Computed values

Crystal	System	Functional	Remark	Log10 of the forward rate constant in s⁻¹ (200 °C)	Log10 of the forward rate constant in s⁻¹ (300 °C)	Log10 of the forward rate constant in s⁻¹ (400 °C)
the reaction MoOCl* → MoCl* + O* on Mo(110) precovered with 10.7 O per nm²	1.12 nm² cell	harmonic transition-state theory on optB88-vdW//rev-vdW-DF2	the same calculation in rev-vdW-DF2 missed its lab check on clean surfaces' barriers; the layer rearranges into a higher form than its reference, and a lower one may exist; the layer has a lower arrangement that the search missed; the barrier may be too high, as the path starts above the reactants' lowest state; the saddle has no imaginary mode on a rigid slab; may be too fast, as any rise to the separated fragments isn't counted	1.6	3.7	5.1